DFT results

Compound  Symmetry  System  Method  Nearest-neighbour Ir–P distance, charge state +2 [angstrom]  Iridium displacement from the lattice site in the +2 charge state [angstrom]  Nearest-neighbour Ir–P distance, charge state +1 [angstrom]  Iridium displacement from the lattice site in the +1 charge state [angstrom]  Nearest-neighbour Ir–P distance, charge state 0 [angstrom]  Iridium displacement from the lattice site in the 0 charge state [angstrom]
Ga$_{3}$AlP$_{4}$  P$\bar{4}$3m  $\mathrm{Ir_{Al}}$ center, alloy with an ordered atomic arrangement  HSE06  2.26  0.01  2.27  0.10  2.28  0.26